{"formula": "Ti₄MoAl₃", "sg": "P4/mmm, tetragonal", "xc": "SOGGA", "density of electronic states g(E) within roughly 0.4 eV on either side of the Fermi level [states/eV per atom]": 0.860}
{"formula": "MnNiF₆", "sg": "R-3, rhombohedral", "xc": "optB88-vdW", "largest single-site spin moment (m_max) [μB]": 2.712}